Simulation summary

HSE06 on r2SCAN geometries run on amorphous multicomponent oxide with In, Ga and Zn cations in a mole ratio of 3:1:2, O atom (bonded to 2 In and 2 Zn; 3.75 Å from the defect) at an O vacancy with one H 4.4 Å away (charge -1; as H on metal; the missing O was bonded to 3 In; the metals nearest to the vacant site are In at 1.5 Å, In at 2.2 Å, Ga at 2.5 Å, In at 2.7 Å and In at 3.5 Å) (remark: such values missed their lab check; a learned potential made the glass; it may ionize in a larger cell; metals trap two of the electrons, and in HSE06 such forms are almost never as stable as charge +1; includes a lasting rearrangement of the glass) finished: quadrupole coupling C_Q of ¹⁷O = -0.91 MHz
harmonic transition-state theory on RPBE//rev-vdW-DF2 run on reaction SiH₂I₂* → SiHI₂* + H* on Si-terminated PtSi(011) (axes b < a < c) precovered with 17.7 Pt per nm², 1.58 nm² of surface per periodic cell (remark: the saddle is mainly another motion than the bond's breaking) finished: log10 of the reaction probability per collision from the gas (300 °C) = -4.7
r2SCAN+rVV10 on r2SCAN geometries run on bare InP(110), recoil ejection of In from the surface, kick along the outward normal to the In atom, which has 3 In-P bonds to the surface and lies 0.64 Å below the highest atom, 1.47 nm² cell at 0 K (remark: not checked against measurements) finished: frozen-atom removal energy (to take neutral In far away with every atom frozen) = 6.17 eV
DD-PBE0 on HSE06 geometries run on MgO, F_O-Sc_Mg associate, charge +1, spin 1/2, about C2v symmetry, nucleus: Sc with 5 O at 2.12 to 2.20 Å and 1 F at 2.26 Å, part of the defect and with the most spin finished: net spin on the atom (in its Voronoi cell) = 0.765 electrons
HSE06 run on wurtzite GaN (P63mc), Fe on Ga's site next to interstitial Be, charge +1, spin 2, about Cs symmetry, nucleus: N with 1 Be at 1.65 Å, 3 Ga at 1.98 to 2.03 Å and 1 Fe at 2.19 Å, 2.19 Å from the atom with the most spin, mean of 2 alike finished: principal ¹⁴N hyperfine value (smallest in size) = 3.04 MHz, principal ¹⁴N hyperfine value (middle in size) = 3.58 MHz, principal ¹⁴N hyperfine value (largest in size) = 5.55 MHz, core-polarization part of the isotropic ¹⁴N hyperfine coupling = -0.51 MHz
PBEsol on HSE06 geometries run on rutile SnO2 (P42/mnm), Ta on Sn's site next to a vacancy of Sn, charge -2, spin 1/2, about C1 symmetry, nucleus: Sn with 6 O at 2.06 to 2.08 Å, 3.57 Å from the atom with the most spin (remark: the isotropic part lacks core polarization) finished: isotropic ¹¹⁹Sn hyperfine coupling a = 37.1 MHz, axial ¹¹⁹Sn hyperfine coupling b (A∥ = a + 2b) = -0.88 MHz
PBEsol run on Cu segregant at the N-terminated Rh(111)/WC-type TaN(0001) coincidence interface, A = 1.00 nm² per solute, coincidence lattice of 16:13 surface meshes, azimuthal rotation 13.9°, TaN strained by 1.5% and 1.5% (remark: not checked against measurements; an idealized interface, with no sites tried inside the TaN) finished: segregation energy from a substitutional site in bulk Rh (negative if bound) (most stable site) = -0.56 eV
optB88-vdW//rev-vdW-DF2 run on the reaction SiH(CH3)3* → SiH(CH3)2* + CH3* on Ru(0001) precovered with 5.9 CH3 per nm², 1.02 nm² cell (remark: the same calculation in rev-vdW-DF2 missed its lab check on clean surfaces' barriers; any barrier to entering the layer is left out; only an estimate, as no saddle converged) finished: energy of the transition state relative to the gas-phase reactant = -0.02 eV
HSE06 run on zinc-blende Si₀.₅Ge₀.₅, point defect Co_Si, an ordered alloy, charge -1, spin 1, about Cs symmetry, nucleus: Co with 4 Ge at 2.36 to 2.41 Å, part of the defect and with the most spin finished: net spin on the atom (in its Voronoi cell) = 2.260 electrons, net s spin on the atom (in its PAW sphere) = 0.017 electrons, net p spin on the atom (in its PAW sphere) = 0.044 electrons, net d spin on the atom (in its PAW sphere) = 2.084 electrons
r2SCAN with HSE06 band edges run on Si2CN4 (Aea2), Fe on Si's site (remark: this method missed its lab check on levels) finished: zero phonon line (hole capture at charge -2) = 4.19 eV, relaxation energy (hole capture at charge -2) = 0.64 eV, mean phonon energy (hole capture at charge -2) = 106 meV, classical barrier to nonradiative capture (hole capture at charge -2) = 4.88 eV, emission width at 300 K (hole capture at charge -2) = 0.63 eV
TASK on r2SCAN geometries run on Zn₂SnO₄ (P₄₁₂₂) with Hf replacing 25% of the Sn atoms, i.e. 3.1×10²¹ Hf atoms per cm³, neutral dopants on a regular lattice, r2SCAN cell of the dopant-free crystal, SOC off (remark: not checked against measurements) finished: number of free carriers per dopant in the host's bands = 0.00
r2SCAN+rVV10 run on Al(111)/w-Al₀.₆₇Sc₀.₃₃N(0001)/Al(111) capacitor in short circuit, 8 cation planes thick, ordered alloy with zigzag chains of the rarer cation, fcc Al strained to fit the film, abrupt single-domain model, polarized from bottom to top, with one N vacancy in the outermost layer at the top interface, one per 55 Å², neutral cell, planes counted from the interface that the polarization points away from (remark: not checked against measurements; an electrode reconstructed) finished: density of states at the Fermi level in cation plane 7 = 0.013 per eV per cation, density of states at the Fermi level in cation plane 8 = 0.085 per eV per cation
LAK on r2SCAN geometries run on amorphous In-Ga oxide (In:Ga = 1:2), O atom (neighbours Ga at 1.86 Å (which has 4 O), Ga at 1.98 Å (4 O), In at 2.14 Å (6 O); 3.08 Å from the defect) at an O vacancy holding one H (charge 0; as H on metal; the missing O was bonded to 1 In and 2 Ga; nearest metals Ga at 1.7 Å, Ga at 1.9 Å, Ga at 3.0 Å, Ga at 3.2 Å and In at 3.3 Å) (remark: not checked against measurements; a learned potential made the glass; it may ionize in a larger cell; this form is never the stable one in HSE06) finished: isotropic ¹⁷O hyperfine coupling = -90.0 MHz, principal ¹⁷O hyperfine value (smallest in size) = -77.0 MHz, principal ¹⁷O hyperfine value (middle in size) = -77.0 MHz, principal ¹⁷O hyperfine value (largest in size) = -117 MHz
r2SCAN+rVV10//rev-vdW-DF2 run on H-transfer step from adsorbed CHC(CF₃)O to the Rh(100) surface, CHC(CF₃)O* → CC(CF₃)O* + H* (remark: the same calculation in rev-vdW-DF2 missed its lab check) finished: activation barrier from the adsorbed reactant = 0.91 eV
DD-r2SCAN run on 4H-SiC, V_C-Hᵢ associate, C_k site, net magnetic moment 0 μB when the charge is +1 and 1 μB when it is 0 (remark: such values missed their lab check) finished: relaxation energy (charge +1, from the geometry of charge 0) = 0.46 eV, Huang Rhys factor (charge +1, from the geometry of charge 0) = 8.2, effective phonon energy (charge +1, along the +1/0 configuration coordinate) = 49 meV, relaxation energy (charge 0, from the geometry of charge +1) = 0.44 eV, Huang Rhys factor (charge 0, from the geometry of charge +1) = 7.8, effective phonon energy (charge 0, along the +1/0 configuration coordinate) = 50 meV
r2SCAN run on Pt2Al3 (P-3m1), interstitial O next to a vacancy of Al, vacancy on the 1a Al site (remark: not checked against measurements; a lower pair with a displaced host atom isn't counted; only metastable, as the same atoms are lower as a pair) finished: formation energy relative to that of O's most stable site (extreme Pt-rich limit, where a native defect costs no energy) = 1.07 eV, formation energy relative to that of O's most stable site (extreme Al-rich limit, where a native defect costs no energy) = 4.78 eV, formation energy relative to that of O's most stable site (chemical potentials midway between their two extremes) = 2.62 eV
a mean-field microkinetic model on r2SCAN+rVV10//rev-vdW-DF2 (worse than guessing on published processes) run on thermally activated ALD of Ir on the (211) face of iridium by dosing (buta-1,3-diene)(cyclopentadienyl)iridium and then O₂, doses: 10 Pa for 2 s then 100 Pa for 10 s, with 5 s purges (remark: this model missed its lab check; every site acts as a step edge in the model; the precursor already loosens a ligand as it lands; the model has no sink for the precursor's carbon, so any that stays limits growth; crowding rests on a rough rule) finished: lowest temperature of the ALD window (scanned from 50 to 400 °C) = 325 °C
r2SCAN run on o-ZrO₂ (Pca2₁, polar), epitaxially strained to the (101) plane of the polar phase at 0% biaxial strain, in its own lowest-energy orientation (remark: not checked against measurements) finished: energy relative to the polar Pca21 film = 0.0 meV per formula unit
harmonic transition-state theory on r2SCAN+rVV10//rev-vdW-DF2 run on reaction Al(CH3CH(CH2)CH3)(Cp)* → Al(Cp)* + CH3CH(CH2)CH3* on Al/Cu-terminated θ-CuAl2(101) (remark: the same calculation in rev-vdW-DF2 missed its lab check on barriers) finished: log10 of the forward rate constant in s⁻¹ (200 °C) = 4.8, log10 of the forward rate constant in s⁻¹ (300 °C) = 6.1, log10 of the forward rate constant in s⁻¹ (400 °C) = 7.1, log10 of the backward rate constant in s⁻¹ (300 °C, per site at unit coverages) = 4.1
r2SCAN run on wurtzite BeO (P63mc), Ce on Be's site (remark: the spin is unsure) finished: local moment on the Ce atom (charge +1, in its PAW sphere) = 0.95 μB, local moment on the Ce atom (charge 0, in its PAW sphere) = 1.51 μB, local moment on the Ce atom (charge -1, in its PAW sphere) = 1.77 μB, local moment on the Ce atom (charge -2, in its PAW sphere) = 1.42 μB, local moment on the Ce atom (charge -3, in its PAW sphere) = 0.93 μB
r2SCAN+rVV10 run on sphalerite-type GaN with Sr and Ge occupying 4.17% and 4.17% of the cation sublattice, respectively, stress-free, Ga₄₄Sr₂Ge₂N₄₈ SQS supercell, one configuration (remark: not checked against measurements) finished: lattice constant a = 4.529 Å
r2SCAN+rVV10 run on Mo(110) covered by half a monolayer of O in 3-fold hollow sites with (2×1) periodicity, band of the symmetric N-C stretch of CH3 bonded to N (one mode per cell) at the reacting site after the step SiMe3(NMe2) → SiMe3* + NMe2*, cell covering 1.1 square nanometres (remark: such values missed their lab check in r2SCAN+rVV10; the product may have lower forms) finished: harmonic wavenumber = 923 cm-1
RPBE on r2SCAN geometries run on Pt-for-W substitution in amorphous W₄N, sample mean, one value per site (remark: not checked against measurements; a learned potential made the glass; some hops don't start from their lowest state; sites were chosen for an easy hop of the host's atom) finished: binding energy to a neighbouring W vacancy (positive if they attract) = 0.21 eV, barrier to hop into a neighbouring W vacancy = 0.68 eV, activation energy of the vacancy hop relative to W's own (barrier difference less binding) = -0.34 eV
r2SCAN run on amorphous In-Ga-Zn oxide (In:Ga:Zn = 2:3:1), O atom (neighbours Ga at 1.80 Å (which has 4 O), In at 2.09 Å (5 O), In at 2.15 Å (5 O); 3.24 Å from the defect) at an O vacancy (charge +2; the missing O was bonded to 2 Ga and 1 Zn; nearest metals Ga at 1.7 Å, Ga at 2.3 Å, Zn at 2.5 Å, Ga at 3.4 Å and Zn at 3.7 Å) (remark: not checked against measurements; a learned potential made the glass; includes a lasting rearrangement of the glass; without the cell's charged background, about 0.2 eV higher per unit of positive charge; with the core hole its sign may differ) finished: initial-state O 1s binding-energy shift (relative to its element's mean in the defect-free film) = 0.12 eV, initial-state O 1s binding-energy shift (relative to the same atom without the defect) = -0.64 eV